Calculated properties

- K2SnH6 (Fm-3m): r²SCAN0 average volume per atom 15.3 Å³ per atom